DFT results

Task: estimate the ωB97M-V/SMD//B3LYP-D4 result for the third transition state in the aqueous cleavage of the Si-N bond of SiF3-NHSiH3 (a cluster model of silicon nitride) by H3PO4 with H3O⁺ (3 further explicit waters, etchant at 1 mol/L, its parts already together, associative path; at this point: Si-O forms and H transfer).
Answer: WBI(Si–N_leaving) 0.49, central Si atomic charge (IAO) 2.00 e, IAO charge on the leaving N -0.95 e and Wiberg bond index (WBI) for the incipient Si–O bond 0.06

Task: estimate the HISS result for an interstitial C atom (C(i)) in beta-silicon nitride (total spin moment of 1 μB in the -1 charge state and 0 μB in the -2 charge state, with a metastable structure in the -1 charge state) (remark: such values missed their lab check).
Answer: vertical emission energy for recombination of a conduction band electron with the defect in charge state -1 1.63 eV, vertical photoionization energy for electron emission from charge state -2 4.53 eV, vertical emission energy for radiative hole capture at charge state -2 2.09 eV and vertical absorption energy for exciting a valence band electron to the defect at charge -1 4.99 eV

Q: What does optB88-vdW//rev-vdW-DF2 give for CH2NCH* dissociation to CH2NC* + H* at the (111) surface of copper (remark: the same calculation in rev-vdW-DF2 missed its lab check)?
A: The activation energy from the adsorbed reactant is 0.93 eV.

Task: estimate the HSE06 ΔSCF on r2SCAN geometries result for an O atom (neighbours Ga at 1.83 Å (which has 4 O), Ga at 1.92 Å (4 O), Ga at 2.15 Å (5 O)) in amorphous phase of In-Ga-Zn-O with 1:4:1 cation stoichiometry (quenched structure 2, no defects) (remark: not checked against measurements; a learned potential made the glass).
Answer: O 1s BE shift vs. mean O BE of the defect-free film 0.12 eV

Task: estimate the transition-state theory on rev-vdW-DF2//r2SCAN+rVV10 (no better than guessing on published processes) result for the initial uptake of (cyclopentadienyl)tris(dimethylamido)hafnium after the inhibitor 1,3-dimethylimidazol-2-ylidene (100 Pa; a layer with a one-molecule gap in each cell wherever it stays) on bare Ru(0001) as against amorphous HfO2 with 6.7 × 10¹⁴ OH/cm² (precursor partial pressure 10 Pa) (remark: this method missed its lab check on sticking probabilities; first steps on ideal surfaces, not a film's selectivity; one patch of a glass that a learned potential made; this approach missed its lab check on selectivity; uptake on Ru(0001) is rough).
Answer: log10 of the relative uptake rate on Ru(0001) versus HfO2 at 150 °C -16.9, log10 of the relative uptake rate on Ru(0001) versus HfO2 at 250 °C -15.7 and log10 of the relative uptake rate on Ru(0001) versus HfO2 at 350 °C -14.6

Task: estimate the RPBE//rev-vdW-DF2 result for SiBr(CH3)3_ads on tungsten (110) (remark: the same calculation in rev-vdW-DF2 missed its lab check).
Answer: Ead (negative = bound) 0.10 eV and energy of formation from CH4(g), SiH4(g), HBr(g) and H2(g) 0.20 eV

Task: estimate the r2SCAN+rVV10 result for a regular Si-O bond near the interface of amorphous HfO2 on amorphous SiO2 (1.3 Å into the amorphous SiO2 from interface 1, total charge 0, reaction: Si-O + H2 → Si-H + H-O) (remark: one path at one site in one model; the products have a lower arrangement; not checked against measurements).
Answer: EFS relative to neutral site + H2(g) 2.89 eV

Task: estimate the B2GP-PLYP-D3(BJ)//ωB97X-D3(BJ) result for the gas-phase dissociative electron attachment e⁻ + Si(NMe2)2(OMe) → Si(NMe2)(OMe) + NMe2⁻ (remark: not checked against measurements).
Answer: thermodynamic threshold (T = 0 K) 1.43 eV

Task: estimate the rev-vdW-DF2 result for Ir(EtCp)(CO) adsorbed on Ir(111).
Answer: Bader charge on the adsorbate (net) 0.21 e, adsorption-induced work function change at a coverage of one adsorbate per 1.61 nm² -1.03 eV and ω_max of the adsorbate (harmonic) 3161 1/cm

Task: estimate the PBE0-D3(BJ) result for the gas-phase reaction ZrCp2(OiPr)2 → ZrCp2(OH)(OiPr) + propene (remark: not checked against measurements).
Answer: reaction enthalpy ΔHr at T = 298 K 82.5 kJ/mol and reaction entropy at 298 K and 1 bar 192 J/(mol K)

Task: estimate the r2SCAN + Boltzmann transport with a constant mean free path result for Mg5Hg3 (P63/mcm, No. 193) (r²SCAN geometry) (remark: not checked against measurements).
Answer: three-axis average of the transverse orbital MR at a field-mean free path product of 100 T nm 6.1 %, three-axis average of the transverse orbital MR at a field-mean free path product of 1000 T nm 98 %, ordinary (orbital) longitudinal magnetoresistance averaged over three axes at a field–mean-free-path product of 100 T nm 3.2 % and ordinary (orbital) longitudinal magnetoresistance averaged over three axes at a field–mean-free-path product of 1000 T nm 33 %

Task: estimate the optB88-vdW//r2SCAN+rVV10 result for the reaction O-H* + Ru(EtCp)2 → O-Ru(EtCp)* + EtCpH (Ru(EtCp)2 = bis(ethylcyclopentadienyl)ruthenium) at a full inhibitor layer of benzoic acid (bound by PhCOOH + OH* → C7H5O2* + H2O; 0.7 per nm²) on methylated amorphous SiO2 (a model of SiOCH), with 2.8 Si-CH3 and 1.4 OH per nm² (1.45 nm² cell) (remark: not checked against measurements; one patch of a glass that a learned potential made; the separated products may be too high; the slab may have a lower form).
Answer: net reaction energy with reactants and products at infinite separation 2.01 eV